First-principles data

| crystal | symmetry | system | theory | remark | result |
|---|---|---|---|---|---|
| BeBaPH | P3m1 | - | HSE06 | - | atomic volume 17.2 Å^3/atom |
| (100) HgNaPS4 surface | I-4 | 9.5 Å slab | HISS | doubtful: it includes the strain energy of another functional's geometry | surface energy γ 0.12 J/m² |
| TaTe5 | Cmcm | neutral missing tellurium atom (v_Te) (6-fold site), supercell of 36 atoms | optB88-vdW | - | electronic density of states near the Fermi level (within about 0.4 eV) 0.442 states/eV per atom |
| BiLiCs2Cl6 | Fm-3m | bismuth-site zirconium (Zr_Bi), 1/4 substitution | DD-RSH-CAM | - | calculated gap between the highest occupied and lowest unoccupied levels 3.090 eV; total spin moment per cell 1 μ_B; largest atomic spin magnetic moment 0.737 μ_B |